Simulation summary

Calculations on the (1 1 2) surface plane of RhIrP (No. 129) with r²SCAN yield a surface formation energy of 1.96 J/m². Calculations on the (0 1 0) surface plane of CsNbWO5F2 (No. 31) with r2SCAN+rVV10 (remark: may be polar) yield a surface formation energy of 1.10 J/m². With GGA-PBEsol, we obtain for the (1 0 0) surface plane of Ca8Pa7TeF48 (No. 225) a surface formation energy of 0.27 J/m². With r²SCAN, we obtain for the (1 0 1) surface plane of SrAgGa6 (No. 123) a surface formation energy of 0.88 J/m². With r²SCAN, we obtain for the (0 0 1) surface plane of TaPt5Al (No. 123) a surface formation energy of 1.90 J/m². With r²SCAN, we obtain for the (1 1 0) surface plane of Al4BiSb3 (No. 121) a surface formation energy of 0.60 J/m². With r²SCAN, we obtain for the (1 1 1) surface plane of BaCaLaZnO4F (No. 69) a surface formation energy of 0.95 J/m². Calculations on the (11-22) surface plane of Sc2Ti3B2C4 (No. 194) with r²SCAN yield a surface formation energy of 2.49 J/m². Calculations on the (1 0 1) surface plane of CuAlSnS4 (No. 82) with r²SCAN (remark: may be polar) yield a surface formation energy of 0.64 J/m². With r2SCAN+rVV10, we obtain for the (1 1 3) surface plane of LiGaSe2 (No. 115) a surface formation energy of 0.59 J/m². Calculations on the (2 1 1) surface plane of L12 MgPt3 with r²SCAN yield a surface formation energy of 1.85 J/m². With r2SCAN+rVV10, we obtain for the (0001) surface of In2Si9C9O4 (P3m1) a surface formation energy of 0.26 J/m². Calculations on the (1 1 1) surface plane of Ni5Ta11O32 (No. 65) with r²SCAN yield a surface formation energy of 1.48 J/m². Calculations on the (14-50) surface of HgCd6Te7 (R3) with r2SCAN+rVV10 yield a surface formation energy of 0.36 J/m². Calculations on the (1 3 1) surface plane of NbPtAl (No. 63) with r²SCAN yield a surface formation energy of 2.27 J/m². Calculations on the (2 0 1) surface plane of Pd2AuAl (No. 127) with r²SCAN yield a surface formation energy of 1.40 J/m². Calculations on the (1 0 0) surface plane of C15 NbCo2 with r²SCAN yield a surface formation energy of 2.85 J/m². Calculations on the (0001) surface plane of Ti13Sn8N7 (No. 160) with r²SCAN yield a surface formation energy of 0.37 J/m². With r²SCAN, we obtain for the (01-11) surface plane of In2WO6 (No. 150) a surface formation energy of 1.10 J/m². With r²SCAN, we obtain for the (0001) surface of Zr3Ni6Al2 (P-6m2) (no spin) a surface formation energy of 1.92 J/m². Calculations on the (001) surface of Sc2B3C (Fmmm) with r²SCAN yield a surface formation energy of 3.16 J/m². Calculations on the (0 0 1) surface plane of Na2Mg4TiF14 (No. 12) with r²SCAN yield a surface formation energy of 0.19 J/m². Calculations on the (1 0 0) surface plane of Ba4Ga2O7 (No. 14) with r²SCAN (remark: perhaps lowered by a distortion) yield a surface formation energy of 0.60 J/m². Calculations on the (0 1 2) surface plane of Cd3(BO3)2 (No. 58) with r²SCAN yield a surface formation energy of 0.86 J/m².